Relaxed structures from a DFT study of the reaction H2* → 2 H* on Al-terminated Al3Ta(110) precovered with 6.5 I per nm²

They can include metastable forms and reference structures, such as a clean host or a free molecule. Learned potentials proposed many of the starting structures, and made any amorphous part.

A slab (Al66I9Ta18), relaxed in rev-vdW-DF2 with the first 48 atoms held:
93
Lattice="10.8783 0 0 -2.7196 12.8247 0 0 0 27.5" pbc="T T F"
Al 1.36 2.138 6
Al 4.079 2.138 6
Al 6.799 2.138 6
Al 9.518 2.138 6
Al -1.36 6.412 6
Al 1.36 6.412 6
Al 4.079 6.412 6
Al 6.799 6.412 6
Al -1.36 10.687 6
Al 1.36 10.687 6
Al 4.079 10.687 6
Al 6.799 10.687 6
Al 0 0 7.36
Ta 2.72 0 7.36
Al 5.439 0 7.36
Ta 8.159 0 7.36
Ta 0 4.275 7.36
Al 2.72 4.275 7.36
Ta 5.439 4.275 7.36
Al 8.159 4.275 7.36
Al 0 8.55 7.36
Ta 2.72 8.55 7.36
Al 5.439 8.55 7.36
Ta 8.159 8.55 7.36
Al 1.36 2.138 8.72
Al 4.079 2.138 8.72
Al 6.799 2.138 8.72
Al 9.518 2.138 8.72
Al -1.36 6.412 8.72
Al 1.36 6.412 8.72
Al 4.079 6.412 8.72
Al 6.799 6.412 8.72
Al -1.36 10.687 8.72
Al 1.36 10.687 8.72
Al 4.079 10.687 8.72
Al 6.799 10.687 8.72
Ta 0 0 10.079
Al 2.72 0 10.079
Ta 5.439 0 10.079
Al 8.159 0 10.079
Al 0 4.275 10.079
Ta 2.72 4.275 10.079
Al 5.439 4.275 10.079
Ta 8.159 4.275 10.079
Ta 0 8.55 10.079
Al 2.72 8.55 10.079
Ta 5.439 8.55 10.079
Al 8.159 8.55 10.079
Al 1.346 2.129 11.412
Al 6.811 2.145 11.425
Al -1.346 6.418 11.44
Al 1.38 6.389 11.422
Al 6.786 6.424 11.41
Al -1.366 10.694 11.406
Al 4.078 10.701 11.41
Al 6.798 10.702 11.411
Al 4.083 2.132 11.454
Al 9.514 2.133 11.457
Al 4.08 6.401 11.451
Al 1.35 10.675 11.465
Ta 0.007 4.263 12.71
Ta 5.444 4.294 12.718
Ta 2.728 8.505 12.726
Ta 8.161 8.539 12.72
Ta -0.016 12.822 12.708
Ta 8.148 0.03 12.892
Al 0 0.022 12.972
Al 5.402 0.008 12.997
Al 2.731 4.254 12.99
Al 8.171 4.321 12.961
Al 0.005 8.534 13.044
Al 5.448 8.508 12.96
Al 3.986 10.547 14.028
Al 1.399 2.142 14.104
Al 6.737 2.231 14.125
Al 1.341 6.397 14.142
Al 6.821 6.388 14.127
Al 6.857 10.618 14.099
Al -1.279 10.731 14.074
Al 4.07 2.123 14.234
Al -1.344 6.39 14.223
Al 9.535 2.268 14.282
Al 4.091 6.378 14.277
Al 1.348 10.691 14.254
I 5.021 12.118 15.912
I 7.747 3.109 16.421
I 2.449 5.568 16.431
I 8.406 10.498 16.435
I 0.359 1.686 16.497
I 5.838 7.216 16.462
I 4.212 1.708 16.787
I -1.197 6.604 16.797
I 1.507 10.228 16.8
